DFT results

r2SCAN on r2SCAN+rVV10 geometries gives a C atom (in C8H23OSb2Si2; bonded to 2 H, O and C) of the adsorbed product of the step O-Sb(OEt)2* + Sb(SiMe3)3 → O-Sb(OEt)(Sb(SiMe3)2)* + SiMe3(OEt) (earlier: Sb(OEt)3 binds at O-H and loses OEt as EtOH) on α-cristobalite SiO2(101) with 4.9 single silanols per nm² (coverage 0.61 per nm²) (remark: the product may have lower forms; less sure, as electrons probably drifted into a level that the hole pulls down) a Bader charge of C (with the core hole, counting its charge) of -0.56 e and an adsorbate's gain of Bader electrons with the core hole (which overstates the charge transfer) of 0.09. r2SCAN on r2SCAN+rVV10 geometries gives a C atom (in C12H29N3Ta; bonded to 2 H, N and C; one of 4 alike) of the adsorbed product of the step O-H* + Ta(NtBu)(NEt2)3 → O-Ta(NtBu)(NEt2)2* + HNEt2 on OH-terminated m-HfO2(-111) (terminal OH: 2.3 nm⁻², bridging OH: 2.3 nm⁻²) (coverage 0.76 per nm²) (remark: the product may have lower forms) a Bader charge of C (ground state) of 0.38 e, a Bader charge of C (with the core hole, counting its charge) of -0.77 e, an adsorbate's gain of Bader electrons with the core hole (which overstates the charge transfer) of 0.16 and a range of the initial-state C 1s shifts over the like atoms (highest less lowest) of 0.65 eV.